{"compound": "gas-phase reaction AlH2(Me-amd) → AlH2 + Me-amd", "system": "Me-amd: N,N'-dimethylacetamidinate", "method": "ωB97M-V//PBE0-D3(BJ)", "remark": "not checked against measurements", "molar enthalpy of reaction at 298 K [kJ mol⁻¹]": 506.5}
{"compound": "the gas-phase reaction ZnMe(NHiPr) → ZnHMe + HN=CMe2", "method": "CCSD(T)//PBE0-D3(BJ)", "remark": "not checked against measurements", "reaction enthalpy change, ΔH_rxn (298 K) [kJ mol⁻¹]": 104.5}
{"compound": "gas-phase reaction CH3CCC(CH3)O → CH3CCCO + CH3", "method": "ωB97M(2)//PBE0-D3(BJ)", "molar enthalpy of reaction at 298 K [kJ mol⁻¹]": 366.1}
{"compound": "bimolecular gas-phase exchange TiF4 + SiH2Cl2 → TiClF3 + SiH2ClF", "method": "CCSD(T)//ωB97X-D3(BJ)", "remark": "not checked against measurements", "enthalpy change from reactants to products at 298 K [kJ mol⁻¹]": -24.0}
{"compound": "gas-phase reaction cyclo[C(CH3)(SiH3)CHCHCHCH] → cyclo[CH(CH3)CHCHCHCH] + SiH2", "method": "CCSD(T)//PBE0-D3(BJ)", "remark": "not checked against measurements", "molar enthalpy of reaction at 298 K [kJ mol⁻¹]": 238.3}
{"compound": "gas-phase protolysis Rh(CH2CHCH2)3 + HN(CH3)2 → Rh(CH2CHCH2)2(N(CH3)2) + CH3CHCH2", "method": "PW6B95-D3(BJ)//ωB97X-D3(BJ)", "remark": "the same calculation in ωB97M-V missed its lab check on transition metals' reaction enthalpies", "enthalpy change from reactants to products at 298 K [kJ mol⁻¹]": 72.1}
{"compound": "oxidative addition reaction MoCl4 + N2H4 → Mo(NH2)2Cl4 in the gas phase", "method": "PW6B95-D3(BJ)//ωB97X-D3(BJ)", "remark": "the same calculation in ωB97M-V missed its lab check on transition metals' reaction enthalpies; the path may end in a higher isomer of the product", "enthalpy change from reactants to products at 298 K [kJ mol⁻¹]": -73.1}
{"compound": "gas-phase reaction cyclo[C(CH2CH3)(SiI3)CHCHCHCH] → EtCp + SiI3", "method": "optB88-vdW//PBE0-D3(BJ)", "remark": "not checked against measurements", "molar enthalpy of reaction at 298 K [kJ mol⁻¹]": 233.4}
{"compound": "the gas-phase reaction AlMeCl2 + NH3 → AlCl2(NH2) + CH4", "method": "ωB97M(2)//PBE0-D3(BJ)", "remark": "not checked against measurements", "reaction enthalpy change, ΔH_rxn (298 K) [kJ mol⁻¹]": -88.0}
{"compound": "insertion reaction TiI4 + SiF2 → Ti(SiF2I)I3 in the gas phase", "method": "PBE0-D3(BJ)//ωB97X-D3(BJ)", "remark": "the same calculation in ωB97M-V missed its lab check on transition metals' reaction enthalpies; the bond is only partly broken in the product", "enthalpy change from reactants to products at 298 K [kJ mol⁻¹]": -67.4}
{"compound": "gas-phase reaction ZnMe(iBu) → ZnHMe + Me2C=CH2", "method": "r2SCAN-D4//PBE0-D3(BJ)", "remark": "not checked against measurements", "reaction enthalpy change, ΔH_rxn (298 K) [kJ mol⁻¹]": 88.7}
{"compound": "gas-phase reaction between HfI4 and atomic H yielding HfI3 and HI by abstraction", "method": "ωB97M-V//ωB97X-D3(BJ)", "remark": "this method missed its lab check on transition metals' reaction enthalpies; strong spin-orbit coupling is left out", "enthalpy change from reactants to products at 298 K [kJ mol⁻¹]": 45.6, "Gibbs free energy of the products relative to the reactants at 100 °C and 1 bar [kJ mol⁻¹]": 22.0, "Gibbs free energy of the products relative to the reactants at 200 °C and 1 bar [kJ mol⁻¹]": 15.4, "Gibbs free energy of the products relative to the reactants at 300 °C and 1 bar [kJ mol⁻¹]": 9.0, "Gibbs free energy of the products relative to the reactants at 400 °C and 1 bar [kJ mol⁻¹]": 2.7}
{"compound": "gas-phase reaction cyclo[CH(CH3)CH2CH2CH2CH2] → cyclo[CH(CH3)CH2CH2CHCH] + H2", "method": "ωB97M(2)//PBE0-D3(BJ)", "remark": "not checked against measurements", "molar enthalpy of reaction at 298 K [kJ mol⁻¹]": 118.3}
{"compound": "gas-phase reaction PdCp2 + H2O → PdCp(OH) + CpH", "method": "ωB97M-V//PBE0-D3(BJ)", "remark": "not checked against measurements; a ground state's spin is unsure", "reaction enthalpy change, ΔH_rxn (298 K) [kJ mol⁻¹]": 130.4, "Gibbs free energy of reaction at 298 K and 1 bar [kJ mol⁻¹]": 120, "Gibbs free energy of reaction at 500 K and 1 bar [kJ mol⁻¹]": 111, "Gibbs free energy of reaction at 700 K and 1 bar [kJ mol⁻¹]": 103}
{"compound": "gas-phase reaction AlBr2Cl → AlBrCl + Br", "method": "optB88-vdW//PBE0-D3(BJ)", "remark": "not checked against measurements", "molar enthalpy of reaction at 298 K [kJ mol⁻¹]": 386.5}
{"compound": "the gas-phase reaction Mo(NMe2)4 + H2O → Mo(NMe2)3(OH) + HNMe2", "method": "CCSD(T)//PBE0-D3(BJ)", "remark": "not checked against measurements", "reaction enthalpy change, ΔH_rxn (298 K) [kJ mol⁻¹]": 2.8}
{"compound": "gas-phase reaction Si(CH3)3(NHSi(CH3)3) + Si(OH)(OSiH3)3 → Si(CH3)3(OSi(OSiH3)3) + Si(CH3)3(NH2)", "system": "second reactant: a molecular model of a lone silanol; surface modeled: silica", "method": "r2SCAN-D4//ωB97X-D3(BJ)", "remark": "not checked against measurements", "enthalpy change from reactants to products at 298 K [kJ mol⁻¹]": -62.9}
{"compound": "gas-phase reaction TaI5 + SiH4 → TaHI4 + SiH3I", "method": "ωB97M-V//PBE0-D3(BJ)", "remark": "not checked against measurements", "reaction enthalpy change, ΔH_rxn (298 K) [kJ mol⁻¹]": 17.3, "Gibbs free energy of reaction at 298 K and 1 bar [kJ mol⁻¹]": 8, "Gibbs free energy of reaction at 500 K and 1 bar [kJ mol⁻¹]": 1, "Gibbs free energy of reaction at 700 K and 1 bar [kJ mol⁻¹]": -7}
{"compound": "gas-phase protolysis Si(CH3)3(N(CH3)2) + CH3OH → Si(CH3)2(N(CH3)2)(OCH3) + CH4", "method": "CCSD(T)//ωB97X-D3(BJ)", "enthalpy change from reactants to products at 298 K [kJ mol⁻¹]": -121.2}
{"compound": "reaction of ScBr3 with Si2H6 to form Sc(SiH3)Br2 and SiH3Br in the gas phase", "method": "r2SCAN-D4//ωB97X-D3(BJ)", "remark": "not checked against measurements", "enthalpy change from reactants to products at 298 K [kJ mol⁻¹]": 144.7}
{"compound": "gas-phase reaction GeBr4 + H2S → GeBr3(SH) + HBr", "method": "CCSD(T)//PBE0-D3(BJ)", "remark": "not checked against measurements", "reaction enthalpy change, ΔH_rxn (298 K) [kJ mol⁻¹]": 22.7}
{"compound": "bimolecular gas-phase exchange Co(CH2CHCH2)(CO)3 + Si2H6 → CoH(CO)3 + CH2CHCH2SiH2SiH3", "method": "r2SCAN-D4//ωB97X-D3(BJ)", "remark": "not checked against measurements", "enthalpy change from reactants to products at 298 K [kJ mol⁻¹]": 98.6}
{"compound": "the gas-phase reaction GaMe2(OiPr) → GaHMe2 + Me2CO", "method": "CCSD(T)//PBE0-D3(BJ)", "remark": "not checked against measurements", "reaction enthalpy change, ΔH_rxn (298 K) [kJ mol⁻¹]": 125.7}
{"compound": "gas-phase reaction AlH2(EtCp) → AlH2(CH3) + cyclo[C(CH2)CHCHCHCH]", "method": "ωB97M(2)//PBE0-D3(BJ)", "remark": "not checked against measurements", "molar enthalpy of reaction at 298 K [kJ mol⁻¹]": 161.1}
{"compound": "insertion reaction In(CH3)3 + SiF2 → In(SiF2CH3)(CH3)2 in the gas phase", "method": "ωB97M-V//ωB97X-D3(BJ)", "enthalpy change from reactants to products at 298 K [kJ mol⁻¹]": -167.6, "Gibbs free energy of the products relative to the reactants at 100 °C and 1 bar [kJ mol⁻¹]": -108.2, "Gibbs free energy of the products relative to the reactants at 200 °C and 1 bar [kJ mol⁻¹]": -91.9, "Gibbs free energy of the products relative to the reactants at 300 °C and 1 bar [kJ mol⁻¹]": -75.7, "Gibbs free energy of the products relative to the reactants at 400 °C and 1 bar [kJ mol⁻¹]": -59.6}
{"compound": "gas-phase reaction TaCp(CO)4 → TaCp(CO)3 + CO", "method": "PBE0-D3(BJ)", "remark": "not checked against measurements; a ground state's spin is unsure", "molar enthalpy of reaction at 298 K [kJ mol⁻¹]": 219.1, "molar reaction entropy at 298 K, 1 bar [J/(mol K)]": 172}
{"compound": "gas-phase reaction AlH2(N(CH3)2) → AlH3 + CH3NCH2", "method": "ωB97M(2)//PBE0-D3(BJ)", "remark": "the same calculation in ωB97M-V missed its lab check", "molar enthalpy of reaction at 298 K [kJ mol⁻¹]": 191.6}
{"compound": "gas-phase oxidative addition Ru(dmbd)(CO)2 + H2 → RuH2(dmbd)(CO)2", "system": "dmbd: 2,3-dimethylbutadiene", "method": "PBE0-D3(BJ)//ωB97X-D3(BJ)", "remark": "the same calculation in ωB97M-V missed its lab check on transition metals' reaction enthalpies; a species has a lower, rearranged form; the path may end in a higher isomer of the product", "enthalpy change from reactants to products at 298 K [kJ mol⁻¹]": -51.6}
{"compound": "the gas-phase reaction SnH3(SH) → SnH2 + H2S", "method": "PBE0-D3(BJ)", "remark": "not checked against measurements", "reaction enthalpy change, ΔH_rxn (298 K) [kJ mol⁻¹]": 136.9, "ΔS of reaction at T = 298 K and p = 1 bar [J/(mol K)]": 134}
{"compound": "gas-phase reaction Ge(OEt)4 + H2O → Ge(OH)(OEt)3 + EtOH", "method": "PBE0-D3(BJ)", "remark": "not checked against measurements", "reaction enthalpy change, ΔH_rxn (298 K) [kJ mol⁻¹]": 4.4, "ΔS of reaction at T = 298 K and p = 1 bar [J/(mol K)]": 47}
{"compound": "the gas-phase reaction CH3NC(CH3)NCH2 → CH3C(N)NCH2 + CH3", "method": "CCSD(T)//PBE0-D3(BJ)", "remark": "not checked against measurements", "molar enthalpy of reaction at 298 K [kJ mol⁻¹]": 312.6}
{"compound": "gas-phase reaction GeH3(NEt2) → GeH4 + EtN=CHMe", "method": "ωB97M(2)//PBE0-D3(BJ)", "remark": "not checked against measurements", "reaction enthalpy change, ΔH_rxn (298 K) [kJ mol⁻¹]": 65.1}